First-principles data

Formula	System	Theory	Remark	Result
adsorbate-free Cu (111) facet	N atom (bonded to 2 H and C, and to Cu of the surface) of intact adsorbed (3-aminopropyl)triethoxysilane, 0.67 nm⁻² coverage	RPBE ΔSCF on r²SCAN+rVV10 geometries	its lab check passed, but had no case like this	core-level N 1s binding energy (from the Fermi level, calibrated to one measured line) 399.73 eV
aminated monoclinic HfO2(001), with 3.8 bridging NH2 and 3.8 bridging OH per nm²	surface N atom (bonded to 2 H and Hf, and to N of the adsorbate; 1.1 Å above the adsorbate-free surface's top heavy atom) beside reacted NF3 (split into F2N (on N) and F (on Hf)), coverage 0.95 per nm²	HSE06 ΔSCF on r²SCAN+rVV10 geometries	its lab check passed, but had no case like this; the surface is metastable, as it has a lower form; other products may be lower	core-level N 1s binding energy (from the vacuum level of the adsorbate-free surface, calibrated to one measured line) 406.25 eV
(111)-oriented TiN with one NH on every N site of the next growth layer	surface N atom (bonded to H and 3 Ti, and to Hf of the adsorbate; donating an H bond to O; level with the adsorbate-free surface's top heavy atom; one of 3 alike) beside intact adsorbed Hf(OMe)4, 1.08 nm⁻² coverage	PBEsol ΔSCF on r²SCAN+rVV10 geometries	its lab check passed, but had no case like this; an idealized termination	core-level N 1s binding energy (from the Fermi level, calibrated to one measured line) 396.72 eV; core-level N 1s binding-energy shift (relative to the substrate's own line) -0.71 eV
AlN(10-10) (clean surface)	surface N atom (bonded to 3 Al, and to Si of the adsorbate; 0.2 Å above the adsorbate-free surface's top heavy atom) beside the adsorbed product of the step Si2Cl6 → SiCl3* + SiCl3* (SiCl3 = trichlorosilyl), 1.08 nm⁻² coverage	HSE06 ΔSCF on r²SCAN+rVV10 geometries	its lab check passed, but had no case like this; the product may have lower forms	core-level N 1s binding energy (from the vacuum level of the adsorbate-free surface, calibrated to one measured line) 402.70 eV; core-level N 1s binding-energy shift (relative to the substrate's own line) 1.58 eV
TiN(001)/m-ZrO$_{2}$(010)/TiN(001) stack	N atom (bonded to 5 Ti at 2.05 to 2.15 Å and 1 Al at 2.32 Å; bonded to the added Al; in the electrode's outer plane) at Al on Zr's site (2.4 Å into the monoclinic ZrO2(010) from the electrode's outer plane) in a stack	r²SCAN ΔSCF	atoms' shifts narrowly missed their lab check; one small model of the interface; the stack has a lower, rebuilt form; includes a wider rearrangement of the stack; the stack's own moments are left out	core-level N 1s binding energy (from the Fermi level, calibrated to one measured line) 396.82 eV; core-level N 1s binding-energy shift (relative to the mean line inside the electrode without the defect) -0.22 eV
pristine β-Si$_{3}$N$_{4}$(10-10)	surface N atom (bonded to 3 Si; 2.0 Å below the adsorbate-free surface's top heavy atom; one of 2 alike) beside intact adsorbed BCl3, 0.76 nm⁻² coverage	HSE06 ΔSCF on r²SCAN+rVV10 geometries	its lab check passed, but had no case like this; at best metastable, as a reacted form is lower; a bond of the surface opens	core-level N 1s binding energy (from the vacuum level of the adsorbate-free surface, calibrated to one measured line) 403.31 eV; core-level N 1s binding-energy shift (relative to the substrate's own line) -0.28 eV
GaAs(110) (clean surface)	N atom (bonded to 2 C and Si; one of 2 alike) of intact adsorbed SiH(NMe2)3, 0.74 nm⁻² coverage	PBEsol ΔSCF on r²SCAN+rVV10 geometries	its lab check passed, but had no case like this	core-level N 1s binding energy (from the vacuum level of the adsorbate-free surface, calibrated to one measured line) 404.09 eV
amorphous SiO2 with 4.1 OH per nm²	N atom (in C2H6NZr; bonded to 2 C and Zr) of the adsorbed product of the step O-H* + (O)2Zr(NMe2)2* → (O)3Zr(NMe2)* + HNMe2 (earlier: Zr(NMe2)4 binds at O-H and loses NMe2 as HNMe2, then the grafted group loses NMe2 as HNMe2 to another O-H), coverage 0.69 per nm²	PBEsol ΔSCF on r²SCAN+rVV10 geometries	its lab check passed, but had no case like this; one small patch, and a learned potential made the glass; the surface is metastable, as it has a lower form; the product may have lower forms	core-level N 1s binding energy (from the vacuum level of the adsorbate-free surface, calibrated to one measured line) 404.06 eV
pristine (0001) facet of α-phase Al$_{2}$O$_{3}$	N atom (bonded to H and 2 C, and to Al of the surface) of intact adsorbed HNEt2, 0.73 nm⁻² coverage	r²SCAN ΔSCF on r²SCAN+rVV10 geometries	-	core-level N 1s binding energy (from the vacuum level of the adsorbate-free surface, calibrated to one measured line) 405.82 eV
clean (-111)-oriented monoclinic ZrO$_{2}$ surface	N atom (bonded to 3 C, and to Zr of the surface) of intact adsorbed NMe3, 0.75 nm⁻² coverage	r²SCAN ΔSCF on r²SCAN+rVV10 geometries	its lab check passed, but had no case like this	core-level N 1s binding energy (from the vacuum level of the adsorbate-free surface, calibrated to one measured line) 405.35 eV
hydroxylated β-Ga$_{2}$O$_{3}$(010) at a terminal OH coverage of 5.8 nm⁻² and a bridging OH coverage of 5.8 nm⁻²	N atom (in NH2; bonded to 2 H, and to Ga of the surface; accepting an H bond from O) of the adsorbed product of the step OH* + NH3 → NH2* + H2O, 0.73 nm⁻² coverage	r²SCAN ΔSCF on r²SCAN+rVV10 geometries	its lab check passed, but had no case like this; the product may have lower forms	core-level N 1s binding energy (from the vacuum level of the adsorbate-free surface, calibrated to one measured line) 403.13 eV
H-terminated Ge(100)-(2×1) (one H per dimer atom)	N atom (in C6H18N3Sn; bonded to 2 C and Sn; one of 3 alike) of the adsorbed product of the step Ge-H* + Sn(NMe2)4 → Ge-Sn(NMe2)3* + HNMe2, 0.78 nm⁻² coverage	r²SCAN ΔSCF on r²SCAN+rVV10 geometries	its lab check passed, but had no case like this; the product may have lower forms	core-level N 1s binding energy (from the vacuum level of the adsorbate-free surface, calibrated to one measured line) 402.15 eV
amorphous Al2O3 on amorphous InGaZn4O7	added N atom (bonded to 4 Zn at 1.88 to 1.93 Å; 2.1 Å into the amorphous InGaZn4O7 from the interface) at an O vacancy with added N (charge -1; 2.1 Å into the amorphous InGaZn4O7 from the interface) in a stack	PBEsol ΔSCF on HSE06 geometries	atoms' shifts narrowly missed their lab check; one small model of the interface	core-level N 1s binding energy (from the valence band maximum of amorphous InGaZn4O7, calibrated to one measured line) 394.44 eV
adsorbate-free Ir (111) facet	N atom (bonded to C and Ta, and to Ir of the surface) of intact adsorbed Ta(NtBu)(NEt2)3, 0.63 nm⁻² coverage	r²SCAN ΔSCF on r²SCAN+rVV10 geometries	its lab check passed, but had no case like this	core-level N 1s binding energy (from the Fermi level, calibrated to one measured line) 396.83 eV
InP(110) (clean surface)	N atom (bonded to 2 C and Hf, and to In of the surface; one of 2 alike) of intact adsorbed Hf(NMe2)4, 0.68 nm⁻² coverage	HSE06 ΔSCF on r²SCAN+rVV10 geometries	its lab check passed, but had no case like this	core-level N 1s binding energy (from the vacuum level of the adsorbate-free surface, calibrated to one measured line) 403.41 eV
GaN(0001) slab with a mixed top termination of 75% Ga–OH and 25% Ga–H$_{2}$O	N atom (in C5H16NSi, which has no bond to the surface; bonded to H, 2 C and Si; donating an H bond to O) of reacted SiMe3(NMe2) (turned into C5H16NSi (with H from the slab, with no bond to the surface)), 0.95 nm⁻² coverage	HSE06 ΔSCF on r²SCAN+rVV10 geometries	its lab check passed, but had no case like this; the slab has an unscreened polarization field; the surface is metastable, as it has a lower form; the slab's own field lowers the top's lines by roughly 0.2 eV against the substrate's; other products may be lower	core-level N 1s binding energy (from the vacuum level of the adsorbate-free surface, calibrated to one measured line) 406.37 eV; core-level N 1s binding-energy shift (relative to the substrate's own line) 4.00 eV